DFT results

MoZrTaTe<sub>6</sub>, nanosheet by DFT (PBE) -> ⟨d<sub>NN</sub>⟩ 2.797 Å, height difference Δz between the highest and lowest atoms 3.679 Å, unit-cell parameter a 6.419 Å, mean distance d<sub>avg</sub> of the 3 nearest atoms from the Te site 2.822 Å
molybdenum diselenide (MoSe<sub>2</sub>), nanosheet, biaxially strained in plane by -3% by DFT (PBE) -> ⟨d<sub>NN</sub>⟩ 2.524 Å, height difference Δz between the highest and lowest atoms 3.414 Å, shortest center-to-vertex distance in the Mo coordination polyhedron 2.524 Å, distance from Mo to its farthest first-shell neighbor 2.524 Å
KLaBi (I4/mmm, tetragonal), [001], [100] shear strain component = +6.75% by DFT (PBE) -> ⟨d<sub>NN</sub>⟩ 3.508 Å, shortest center-to-vertex distance in the Bi coordination polyhedron 3.382 Å, distance from Bi to its farthest first-shell neighbor 3.948 Å
Ba2Zn3As2O2 (I4/mmm), on the lattice of Sr2Zn3As2O2 by DFT (PBEsol) -> ⟨d<sub>NN</sub>⟩ 2.380 Å, mean distance d<sub>avg</sub> of the 4 nearest atoms from the Ba site 2.649 Å
GeWO<sub>5</sub> (I4mm, tetragonal), same cell size and shape as NbWO<sub>5</sub> by DFT (PBE) -> ⟨d<sub>NN</sub>⟩ 1.900 Å, mean distance d<sub>avg</sub> of the 5 nearest atoms from the Ge site 1.925 Å
vanadium dioxide (VO<sub>2</sub>), nanosheet by DFT (PBEsol) -> ⟨d<sub>NN</sub>⟩ 1.931 Å, height difference Δz between the highest and lowest atoms 2.006 Å, unit-cell parameter a 2.857 Å, mean distance d<sub>avg</sub> of the 3 nearest atoms from the O site 1.931 Å
CoNiGe<sub>4</sub> (R-3m, rhombohedral), +1% axial strain along [0001] at fixed cross-section by DFT (PBEsol) -> ⟨d<sub>NN</sub>⟩ 2.427 Å, shortest center-to-vertex distance in the Ni coordination polyhedron 2.449 Å, distance from Ni to its farthest first-shell neighbor 2.485 Å
TiGePTe<sub>2</sub>, nanosheet, biaxially strained in plane by +2% by DFT (PBEsol) -> ⟨d<sub>NN</sub>⟩ 2.660 Å, height difference Δz between the highest and lowest atoms 6.729 Å, shortest center-to-vertex distance in the Ge coordination polyhedron 2.728 Å, distance from Ge to its farthest first-shell neighbor 2.797 Å
Hf<sub>2</sub>ZrTiSi<sub>4</sub> (Pm, monoclinic), [010], [001] shear strain component = +0.75% by DFT (PBEsol) -> ⟨d<sub>NN</sub>⟩ 2.542 Å, shortest center-to-vertex distance in the Hf coordination polyhedron 2.638 Å, distance from Hf to its farthest first-shell neighbor 2.909 Å
PbHgBr4, sheet, on the lattice of CdHgBr4 by DFT (PBEsol) -> ⟨d<sub>NN</sub>⟩ 2.845 Å, height difference Δz between the highest and lowest atoms 3.597 Å, mean distance d<sub>avg</sub> of the 6 nearest atoms from the Pb site 2.977 Å
Lu<sub>2</sub>GaScO<sub>6</sub> (P-6m2, hexagonal), [11-20], [1-100] shear strain component = +4.5% by DFT-LDA -> ⟨d<sub>NN</sub>⟩ 2.006 Å, shortest center-to-vertex distance in the Sc coordination polyhedron 1.984 Å, distance from Sc to its farthest first-shell neighbor 2.050 Å
CdHgBe2Se4 (P3m1), on the lattice of CdHgBe2S4 by DFT (PBE) -> ⟨d<sub>NN</sub>⟩ 2.242 Å, Se-site bond distance averaged over the first neighbor shell 2.272 Å
NbSSe, nanosheet, biaxially strained in plane by +1.5% by DFT (PBEsol) -> ⟨d<sub>NN</sub>⟩ 2.510 Å, height difference Δz between the highest and lowest atoms 3.187 Å, shortest center-to-vertex distance in the S coordination polyhedron 2.461 Å, distance from S to its farthest first-shell neighbor 2.461 Å
Hf<sub>2</sub>Zr<sub>2</sub>NbC<sub>3</sub>N<sub>2</sub> (Imm2, orthorhombic), (100) biaxial strain, ε<sub>∥</sub> = -4.5%, ε<sub>⊥</sub> = 0 by r2SCAN meta-GGA -> ⟨d<sub>NN</sub>⟩ 2.182 Å, shortest center-to-vertex distance in the N coordination polyhedron 2.182 Å, distance from N to its farthest first-shell neighbor 2.283 Å
NbSi<sub>5</sub>C<sub>6</sub> (P3m1, trigonal), same cell size and shape as GeSi<sub>5</sub>C<sub>6</sub> by DFT (PBE) -> ⟨d<sub>NN</sub>⟩ 1.889 Å, mean distance d<sub>avg</sub> of the 4 nearest atoms from the Nb site 2.052 Å
CdZnSn<sub>2</sub>O<sub>6</sub> (R3, rhombohedral), (10-10) biaxial strain, ε<sub>∥</sub> = +1.5%, ε<sub>⊥</sub> = 0 by DFT-LDA -> ⟨d<sub>NN</sub>⟩ 2.061 Å, shortest center-to-vertex distance in the O coordination polyhedron 2.038 Å, distance from O to its farthest first-shell neighbor 2.318 Å
MgZnBr<sub>4</sub> (P2/m, monoclinic), same cell size and shape as MgZnCl<sub>4</sub> by PBE+D3(BJ) -> ⟨d<sub>NN</sub>⟩ 2.564 Å, mean distance d<sub>avg</sub> of the 3 nearest atoms from the Br site 2.569 Å
LiPb (Fd-3m, cubic), same cell size and shape as LiIn by DFT (PBE) -> ⟨d<sub>NN</sub>⟩ 2.986 Å, mean distance d<sub>avg</sub> of the 8 nearest atoms from the Pb site 2.986 Å
SnSTe (P3m1, trigonal), +3% axial strain along [0001] at fixed cross-section by r2SCAN+D3(BJ) -> ⟨d<sub>NN</sub>⟩ 2.750 Å, shortest center-to-vertex distance in the S coordination polyhedron 2.633 Å, distance from S to its farthest first-shell neighbor 2.653 Å
PbAsO<sub>3</sub> (Fm-3m, cubic), same cell size and shape as PbSbO<sub>3</sub> by DFT (PBEsol) -> ⟨d<sub>NN</sub>⟩ 2.181 Å, mean distance d<sub>avg</sub> of the 6 nearest atoms from the As site 2.089 Å
Pb<sub>2</sub>GaNbO<sub>6</sub> (P4/mmm, tetragonal), same cell size and shape as Pb<sub>2</sub>InNbO<sub>6</sub> by DFT (PBE) -> ⟨d<sub>NN</sub>⟩ 2.186 Å, mean distance d<sub>avg</sub> of the 6 nearest atoms from the Ga site 2.096 Å
SnSi4Ge5 (Cm), +3.6% biaxial strain in the (010) plane, other dimensions held by DFT (PBE) -> ⟨d<sub>NN</sub>⟩ 2.506 Å, shortest center-to-vertex distance in the Ge coordination polyhedron 2.482 Å, distance from Ge to its farthest first-shell neighbor 2.735 Å
TiZr<sub>2</sub>Al (R-3m, rhombohedral), +1.6% axial strain along [11-20] at fixed cross-section by DFT (PBE) -> ⟨d<sub>NN</sub>⟩ 2.940 Å, shortest center-to-vertex distance in the Al coordination polyhedron 2.959 Å, distance from Al to its farthest first-shell neighbor 2.986 Å
PdNiSi<sub>2</sub> (P2<sub>1</sub>/m, monoclinic), same cell size and shape as PdNiGe<sub>2</sub> by DFT (PBE) -> ⟨d<sub>NN</sub>⟩ 2.414 Å, Si-site bond distance averaged over the first neighbor shell 2.555 Å